Simulation summary

transition-state theory with Eckart tunneling on r2SCAN-D4//ωB97X-D3(BJ) gives the gas-phase oxidative addition RhCp(CO) + CH4 → RhH(CH3)Cp(CO) (remark: the same calculation in ωB97M-V missed its lab check on rates; overstated, as the saddle lies below the reactants; may be far slower at low pressure) a log10 of the rate constant in cm³ molecule⁻¹ s⁻¹ (100 °C, high-pressure limit) of -9.2, a log10 of the rate constant in cm³ molecule⁻¹ s⁻¹ (200 °C, high-pressure limit) of -9.3, a log10 of the rate constant in cm³ molecule⁻¹ s⁻¹ (300 °C, high-pressure limit) of -9.6 and a log10 of the rate constant in cm³ molecule⁻¹ s⁻¹ (400 °C, high-pressure limit) of -10.0.
transition-state theory with Eckart tunneling on PW6B95-D3(BJ)//ωB97X-D3(BJ) gives the gas-phase oxidative addition of HI to Rh(CH2CHCH2)(CO)2 to form RhH(CH2CHCH2)I(CO)2 (remark: the same calculation in ωB97M-V missed its lab check on rates; part of the path wasn't followed, so the barrier may be higher; overstated, as the saddle lies below the reactants; may be far slower at low pressure) a log10 of the rate constant in cm³ molecule⁻¹ s⁻¹ (100 °C, high-pressure limit) of -14.3, a log10 of the rate constant in cm³ molecule⁻¹ s⁻¹ (200 °C, high-pressure limit) of -14.2, a log10 of the rate constant in cm³ molecule⁻¹ s⁻¹ (300 °C, high-pressure limit) of -14.1 and a log10 of the rate constant in cm³ molecule⁻¹ s⁻¹ (400 °C, high-pressure limit) of -14.0.
transition-state theory with Eckart tunneling on PBE0-D3(BJ)//ωB97X-D3(BJ) predicts that the gas-phase insertion MoH2Cp2 + SiF2 → MoH(SiHF2)Cp2 (remark: the same calculation in ωB97M-V missed its lab check on rates; part of the path wasn't followed, so the barrier may be higher; may be far slower at low pressure) has a log10 of the rate constant in cm³ molecule⁻¹ s⁻¹ (100 °C, high-pressure limit) of -15.7, a log10 of the rate constant in cm³ molecule⁻¹ s⁻¹ (200 °C, high-pressure limit) of -15.5, a log10 of the rate constant in cm³ molecule⁻¹ s⁻¹ (300 °C, high-pressure limit) of -15.3 and a log10 of the rate constant in cm³ molecule⁻¹ s⁻¹ (400 °C, high-pressure limit) of -15.1.
transition-state theory with Eckart tunneling on PBE0-D3(BJ)//ωB97X-D3(BJ) gives H + SiHCl3 → HCl + SiHCl2 (abstraction, gas phase) a log10 of the rate constant in cm³ molecule⁻¹ s⁻¹ (100 °C, high-pressure limit) of -19.4, a log10 of the rate constant in cm³ molecule⁻¹ s⁻¹ (200 °C, high-pressure limit) of -17.5, a log10 of the rate constant in cm³ molecule⁻¹ s⁻¹ (300 °C, high-pressure limit) of -16.3 and a log10 of the rate constant in cm³ molecule⁻¹ s⁻¹ (400 °C, high-pressure limit) of -15.4.